First-principles data

GaInO4Zn (P2/m, No. 10), Li-F pair (Li_{Zn}–F_{O}), Ga and Zn ordered in rows, charge +2, spin 1, on the O site with 3 In and 1 Zn at a mean 2.12 Å, about C1 symmetry, nucleus: O with 2 Ga at 1.86 to 2.11 Å and 2 Zn at 2.04 to 2.05 Å, 2.65 Å from the atom with the most spin
functional: DD-PBE0 on HSE06 geometries
¹⁷O isotropic hyperfine coupling constant: -2.54 MHz
oxygen-17 anisotropic hyperfine constant b, defined by A∥ = a + 2b: -4.98 MHz
¹⁷O quadrupolar coupling constant C_Q: -2.84 MHz
spin-up minus spin-down electron count in the atom's Voronoi cell: 0.053 electrons

alpha-quartz SiO2 (P3221), C on Si's site next to a vacancy of O, charge -1, spin 1/2, about C1 symmetry, nucleus: O with 1 C at 1.35 Å and 1 Si at 1.69 Å, 1.35 Å from the atom with the most spin
functional: PBEsol on HSE06 geometries
¹⁷O isotropic hyperfine coupling constant: -26.7 MHz
oxygen-17 anisotropic hyperfine constant b, defined by A∥ = a + 2b: -18.9 MHz
¹⁷O quadrupolar coupling constant C_Q: -8.56 MHz
spin-up minus spin-down electron count in the atom's Voronoi cell: 0.110 electrons

beta-Ga2O3, native Ga interstitial, charge +2, spin 1/2, about Cs symmetry, nucleus: O with 3 Ga at 1.80 to 1.92 Å, 5.07 Å from the atom with the most spin, mean of 2 alike
functional: DD-PBE0 on HSE06 geometries
remark: this charge is never the stable one
¹⁷O isotropic hyperfine coupling constant: -3.73 MHz
oxygen-17 anisotropic hyperfine constant b, defined by A∥ = a + 2b: -0.42 MHz
¹⁷O quadrupolar coupling constant C_Q: 6.72 MHz
spin-up minus spin-down electron count in the atom's Voronoi cell: 0.002 electrons

theta-Al2O3, Al vacancy defect, charge +2, spin 3/2, on the Al site with 4 O at a mean 1.77 Å, about C1 symmetry, nucleus: O with 3 Al at 1.80 to 1.96 Å, 2.98 Å from the atom with the most spin
functional: PBEsol on HSE06 geometries
remark: a lower, rearranged state exists; the state is in doubt; the ground state is unsure
¹⁷O isotropic hyperfine coupling constant: -7.01 MHz
oxygen-17 anisotropic hyperfine constant b, defined by A∥ = a + 2b: -21.9 MHz
¹⁷O quadrupolar coupling constant C_Q: -4.87 MHz
spin-up minus spin-down electron count in the atom's Voronoi cell: 0.415 electrons

monoclinic O2Zr (P2_1/c, No. 14), Sn incorporated on the Zr sublattice, charge +1, spin 1/2, about C1 symmetry, nucleus: O with 1 Sn at 2.03 Å and 2 Zr at 2.06 to 2.17 Å, 2.75 Å from the atom with the most spin
functional: PBEsol on HSE06 geometries
¹⁷O isotropic hyperfine coupling constant: -2.19 MHz
oxygen-17 anisotropic hyperfine constant b, defined by A∥ = a + 2b: -7.21 MHz
¹⁷O quadrupolar coupling constant C_Q: -2.54 MHz
spin-up minus spin-down electron count in the atom's Voronoi cell: 0.044 electrons

monoclinic HfO2 (P21/c), Al on Hf's site next to a vacancy of O, charge +2, spin 1/2, on the O site with 3 Hf at a mean 2.08 Å, about C1 symmetry, nucleus: O with 3 Hf at 2.06 to 2.15 Å, 2.73 Å from the atom with the most spin
functional: PBEsol on HSE06 geometries
¹⁷O isotropic hyperfine coupling constant: -5.48 MHz
oxygen-17 anisotropic hyperfine constant b, defined by A∥ = a + 2b: -6.05 MHz
¹⁷O quadrupolar coupling constant C_Q: -1.07 MHz
spin-up minus spin-down electron count in the atom's Voronoi cell: 0.037 electrons

wurtzite OZn (P6_3mc, No. 186), Se incorporated on the O sublattice, charge +1, spin 1/2, about C1 symmetry, nucleus: O with 4 Zn at 1.93 to 2.02 Å, 3.21 Å from the atom with the most spin
functional: HSE06
¹⁷O isotropic hyperfine coupling constant: -15.6 MHz
oxygen-17 anisotropic hyperfine constant b, defined by A∥ = a + 2b: -14.5 MHz
¹⁷O quadrupolar coupling constant C_Q: -1.13 MHz
quadrupolar asymmetry parameter η_Q: 0.74
spin-up minus spin-down electron count in the atom's Voronoi cell: 0.086 electrons
s-orbital spin population in the atom's PAW sphere: 0.003 electrons

anatase (O2Ti), Fe incorporated on the Ti sublattice, charge +1, spin 3/2, about D2d symmetry, nucleus: O with 1 Fe at 1.86 Å and 2 Ti at 2.01 to 2.02 Å, 1.86 Å from the atom with the most spin, mean of 4 alike
functional: DD-PBE0 on HSE06 geometries
remark: a lower, rearranged state exists
¹⁷O isotropic hyperfine coupling constant: -4.35 MHz
oxygen-17 anisotropic hyperfine constant b, defined by A∥ = a + 2b: 4.59 MHz
¹⁷O quadrupolar coupling constant C_Q: -6.00 MHz
spin-up minus spin-down electron count in the atom's Voronoi cell: 0.049 electrons

ordered Hf0.5Zr0.5O2 (Pc, No. 7), Cu incorporated on the Hf sublattice, polar orthorhombic phase, Hf and Zr in alternate (001) planes, charge +2, spin 3/2, about C1 symmetry, nucleus: O with 1 Hf at 2.04 Å, 1 Zr at 2.15 Å and 1 O at 2.31 Å, 2.88 Å from the atom with the most spin
functional: DD-PBE0 on HSE06 geometries
remark: a lower, rearranged state exists
¹⁷O isotropic hyperfine coupling constant: -12.8 MHz
oxygen-17 anisotropic hyperfine constant b, defined by A∥ = a + 2b: -36.0 MHz
¹⁷O quadrupolar coupling constant C_Q: -11.5 MHz
spin-up minus spin-down electron count in the atom's Voronoi cell: 0.692 electrons

rutile O2Sn (P4_2/mnm, No. 136), H-N pair (H_{i}–N_{O}), charge +1, spin 1/2, about Cs symmetry, nucleus: O with 3 Sn at 2.06 to 2.07 Å, 2.93 Å from the atom with the most spin, mean of 2 alike
functional: HSE06
remark: a lower, rearranged state exists
¹⁷O isotropic hyperfine coupling constant: -0.32 MHz
oxygen-17 anisotropic hyperfine constant b, defined by A∥ = a + 2b: -1.61 MHz
¹⁷O quadrupolar coupling constant C_Q: 6.43 MHz
quadrupolar asymmetry parameter η_Q: 0.12
spin-up minus spin-down electron count in the atom's Voronoi cell: 0.006 electrons
site-projected net spin of p character (PAW sphere): 0.005 electrons